Computed values

Formula; Space group; Method; Remark; Maximum zone-center phonon frequency (no LO-TO splitting) [1/cm]
IrTiGe; P-6m2; PBEsol; without LO-TO splitting; 265
ScKSeTe; R3m; PET-OMAD-S+D3(BJ) (machine-learned potential); without LO-TO splitting; 271
Sc4AgCu; P4/mmm; PBEsol; without LO-TO splitting; 195
Ga5PAs3Sb; Imm2; PBEsol; without LO-TO splitting; 339
Cu2MnMgS4; I-42m; PET-OMat-S (machine-learned potential); without LO-TO splitting; 345
GaNiPdMn; I-4m2; PBEsol; without LO-TO splitting; 245
Al6PAs5; Cm; PBEsol; without LO-TO splitting; 407
Ga3CuBa; I4mm; PBEsol; without LO-TO splitting; 176
AgRu2Y4; R-3m; PET-OMat-S (machine-learned potential); without LO-TO splitting; 175
NiTaTi2; P4/mmm; MACE-MPA-0 (machine-learned potential); "doubtful: it relaxed to a cell whose proportions differ from the given one's by over 8%; without LO-TO splitting"; 229
PdCa2; P-62m; PBEsol; without LO-TO splitting; 239
BiNiIn; F-43m; LDA; without LO-TO splitting; 149